orthorhombic Ti<sub>2</sub>TaB<sub>4</sub> (Immm) by r²SCAN -> interband contribution to ε<sub>2</sub> at 3 eV 16, interband contribution to ε<sub>2</sub> at 5 eV 9.3
MoAl (Fd-3m) by r²SCAN -> interband contribution to ε<sub>2</sub> at 3 eV 15, interband contribution to ε<sub>2</sub> at 5 eV 13
monoclinic Co<sub>2</sub>SiP (P2<sub>1</sub>/c) by r²SCAN -> interband contribution to ε<sub>2</sub> at 0.5 eV 19, interband contribution to ε<sub>2</sub> at 0.75 eV 12, interband contribution to ε<sub>2</sub> at 1 eV 9.9, interband contribution to ε<sub>2</sub> at 1.25 eV 11, interband contribution to ε<sub>2</sub> at 1.5 eV 17, interband contribution to ε<sub>2</sub> at 2 eV 23
rhombohedral Ti<sub>4</sub>WC<sub>4</sub>N (R-3m) by r²SCAN -> interband contribution to ε<sub>2</sub> at 3 eV 13, interband contribution to ε<sub>2</sub> at 5 eV 11
monoclinic AuTeSe (P2/c) by r²SCAN+rVV10 -> interband contribution to ε<sub>2</sub> at 3 eV 9.3, interband contribution to ε<sub>2</sub> at 5 eV 6.1
monoclinic Nb<sub>2</sub>NiSe<sub>4</sub>S<sub>2</sub> (C2/m) by r²SCAN+rVV10 -> interband contribution to ε<sub>2</sub> at 0.5 eV 4.6, interband contribution to ε<sub>2</sub> at 0.75 eV 4.9, interband contribution to ε<sub>2</sub> at 1 eV 6.6, interband contribution to ε<sub>2</sub> at 1.25 eV 4.4, interband contribution to ε<sub>2</sub> at 1.5 eV 4.9, interband contribution to ε<sub>2</sub> at 2 eV 10
cubic YScAgZn (F-43m) by r²SCAN -> interband contribution to ε<sub>2</sub> at 0.5 eV 37, interband contribution to ε<sub>2</sub> at 0.75 eV 17, interband contribution to ε<sub>2</sub> at 1 eV 14, interband contribution to ε<sub>2</sub> at 1.25 eV 17, interband contribution to ε<sub>2</sub> at 1.5 eV 15, interband contribution to ε<sub>2</sub> at 2 eV 9.4
tetragonal BaMg<sub>9</sub>Ga<sub>2</sub> (I4<sub>1</sub>/amd) by r²SCAN -> interband contribution to ε<sub>2</sub> at 0.5 eV 82, interband contribution to ε<sub>2</sub> at 0.75 eV 68, interband contribution to ε<sub>2</sub> at 1 eV 68, interband contribution to ε<sub>2</sub> at 1.25 eV 59, interband contribution to ε<sub>2</sub> at 1.5 eV 46, interband contribution to ε<sub>2</sub> at 2 eV 24
L12 HfAl<sub>3</sub> by r²SCAN -> interband contribution to ε<sub>2</sub> at 3 eV 16, interband contribution to ε<sub>2</sub> at 5 eV 11
tetragonal BaMg<sub>6</sub>Al<sub>2</sub> (P4/mmm) by r²SCAN -> interband contribution to ε<sub>2</sub> at 3 eV 9.4, interband contribution to ε<sub>2</sub> at 5 eV 1.6
orthorhombic LaMg<sub>4</sub>Zn<sub>2</sub> (Cmmm) by r²SCAN -> interband contribution to ε<sub>2</sub> at 3 eV 11, interband contribution to ε<sub>2</sub> at 5 eV 3.2
hexagonal Pd<sub>2</sub>V<sub>3</sub>TeS<sub>6</sub> (P-62m) by r²SCAN -> interband contribution to ε<sub>2</sub> at 0.5 eV 29, interband contribution to ε<sub>2</sub> at 0.75 eV 28, interband contribution to ε<sub>2</sub> at 1 eV 20, interband contribution to ε<sub>2</sub> at 1.25 eV 12, interband contribution to ε<sub>2</sub> at 1.5 eV 15, interband contribution to ε<sub>2</sub> at 2 eV 18
cubic EuCrAmSnO<sub>6</sub> (F-43m) by r²SCAN+U -> interband contribution to ε<sub>2</sub> at 0.5 eV 6.3, interband contribution to ε<sub>2</sub> at 0.75 eV 0.37, interband contribution to ε<sub>2</sub> at 1 eV 0.10, interband contribution to ε<sub>2</sub> at 1.25 eV 0.00, interband contribution to ε<sub>2</sub> at 1.5 eV 0.00, interband contribution to ε<sub>2</sub> at 2 eV 0.01
orthorhombic Sc<sub>3</sub>Mg<sub>2</sub>Ir (Cmmm) by r²SCAN -> interband contribution to ε<sub>2</sub> at 3 eV 9.0, interband contribution to ε<sub>2</sub> at 5 eV 7.6
tetragonal MnCoAl<sub>5</sub> (P4/mmm) by r²SCAN -> interband contribution to ε<sub>2</sub> at 3 eV 17, interband contribution to ε<sub>2</sub> at 5 eV 12
Ca2Pd4SnSi3 (P-4m2) by r²SCAN -> interband contribution to ε<sub>2</sub> at 0.5 eV 49, interband contribution to ε<sub>2</sub> at 0.75 eV 52, interband contribution to ε<sub>2</sub> at 1 eV 40, interband contribution to ε<sub>2</sub> at 1.25 eV 28, interband contribution to ε<sub>2</sub> at 1.5 eV 21, interband contribution to ε<sub>2</sub> at 2 eV 11